{"formula": "GaB2NAs2", "sg": "P3m1", "xc": "r²SCAN", "theoretical min. direct gap [eV]": 0.255}
{"formula": "NaZrAsO5", "sg": "C2/c", "xc": "r²SCAN", "volume [Å^3/atom]": 13.6}
{"formula": "CoAl4 intermetallic", "sg": "R-3m", "xc": "r²SCAN", "mean density of states in a window of roughly ±0.2 eV centred on EF [states/eV per atom]": 0.418, "near-EF spin polarization [%]": -23.60, "highest spin moment of any atom [Bohr magnetons]": 1.058}
{"formula": "Hf3Rh2Pt intermetallic", "sg": "P4/mmm", "xc": "LDA", "remark": "doubtful", "mean density of states in a window of roughly ±0.2 eV centred on EF [states/eV per atom]": 0.913}
{"formula": "barium molybdenum ruthenium arsenide BaMoRuAs2", "sg": "I-4m2", "xc": "r²SCAN", "ρλ along the c-axis [10⁻¹⁶ Ω m²]": 104.0}
{"formula": "dimagnesium tricarbide (Mg2C3)", "sg": "C2/m", "case": "-1.5% biaxial strain in the (100) plane", "xc": "r²SCAN+rVV10", "volume [Å^3/atom]": 10.6}
{"formula": "ScInBiO2", "sg": "I4mm", "case": "+1.2% biaxial strain in the (001) plane", "xc": "MACE-MPA-0 (machine-learned potential)", "remark": "without LO-TO splitting", "ω_max(Γ) [1/cm]": 515}
{"formula": "Pd2CuSn intermetallic", "sg": "I4/mmm", "case": "-3% biaxial strain in the (010) plane", "xc": "r²SCAN", "theoretical energy gap [eV]": 0.00}
{"formula": "ordered Fr2Se0.5S2.5", "sg": "Cm", "xc": "PBEsol", "volume [Å^3/atom]": 34.9}
{"formula": "hafnium chromium nitride Hf2CrN", "sg": "Immm", "xc": "PET-OMat-S (machine-learned potential)", "lowest zone-center optical phonon frequency (negative if imaginary) [1/cm]": 111.0}
{"formula": "cesium magnesium hydride Cs2MgH4", "sg": "I4/mmm", "xc": "AM05", "average electronic part of the relative permittivity": 3.726, "zero-frequency electronic refractive index (directional average)": 1.930, "linear birefringence (e-ray index minus o-ray index)": -0.074}
{"formula": "cesium palladium platinum selenide Cs2Pd2PtSe4", "sg": "Fmmm", "case": "-0.75% biaxial strain in the (010) plane", "xc": "r²SCAN", "remark": "without LO-TO splitting", "ω_max(Γ) [1/cm]": 241}
{"formula": "Pt8Cu intermetallic", "sg": "I4/mmm", "xc": "vdW-DF3-opt1", "volume [Å^3/atom]": 14.8}
{"formula": "barium chromium fluoride BaCrF6", "sg": "R-3m", "case": "+1% biaxial strain in the (0001) plane, other dimensions held", "xc": "PBEsol", "lowest zone-center optical phonon frequency (negative if imaginary) [1/cm]": 33.42}
{"formula": "chromium sulfide Cr3S2", "sg": "I4/mmm", "xc": "HSE06+D3(BJ)", "E_form [eV per atom]": 0.25}
{"formula": "Lu2HfZrN2O4", "sg": "C2", "xc": "r²SCAN", "lowest zone-center optical phonon frequency (negative if imaginary) [1/cm]": 52.02, "average electronic part of the relative permittivity": 5.483, "zero-frequency electronic refractive index (directional average)": 2.342}